Computed values

r2SCAN + T-matrix and Boltzmann transport run on rhombohedral ZnInGaO4 (R3m), Pb atom occupying a Ga lattice site (PbGa), modeled as ordered, q = +1 defects at 1E20/cm³, no phonon scattering by electrons or holes (remark: this method missed its lab check on dopants that give free carriers; the defect's scattering is probably a little low; the real, disordered material conducts heat much less well) finished: mean phonon-defect scattering rate at 0.5 THz (force-constant perturbation only) = 0.0066 ns⁻¹, mean phonon-defect scattering rate at 1 THz (force-constant perturbation only) = 0.10 ns⁻¹, mean phonon-defect scattering rate at 1.5 THz (force-constant perturbation only) = 0.62 ns⁻¹, mean phonon-defect scattering rate at 2 THz (force-constant perturbation only) = 3.8 ns⁻¹, mean phonon-defect scattering rate at 3 THz (force-constant perturbation only) = 32 ns⁻¹, mean phonon-defect scattering rate at 4 THz (force-constant perturbation only) = 36 ns⁻¹